Simulation summary

Task: estimate the DFT-PBEsol result for amorphous Ti24W36N40 (a-Ti24W36N40) (formed by rapid cooling of the melt) (remark: its elements have begun to separate, so it may depend on the cell's size; a learned potential made the glass).
Answer: smallest distance between two titanium atoms 2.66 Å, closest Ti···W contact 2.57 Å, closest Ti···N contact 1.87 Å, smallest distance between two tungsten atoms 2.47 Å, closest W···N contact 1.88 Å and smallest distance between two nitrogen atoms 2.43 Å

Q: What does G0W0@ωB97X-D3(BJ)//ωB97X-D3(BJ) give for gaseous S3 (name: trisulfur) (remark: not checked against measurements)?
A: The BE of occupied level 7 (levels counted from the highest, degeneracies grouped) is 22.6 eV and the BE of occupied level 8 (levels counted from the highest, degeneracies grouped) is 26.7 eV.

Q: What does rev-vdW-DF2 give for Pd occupying a single Al vacancy 2.7 Å below the γ-TiAl(110) surface with Al termination (4-atom cell indexing) (remark: this method missed its lab check on pure metals)?
A: The energy to replace one aluminum atom with palladium using the elemental solids as reservoirs is -0.44 eV and the segregation energy relative to the equivalent site 5.5 Å below the surface (negative if this site is favored) is -0.09 eV.

Q: What does RPBE+D4 give for C diffusion in bulk Rh (remark: the same calculation in r2SCAN missed its lab check)?
A: The Qd, including any defect formation is 1.83 eV.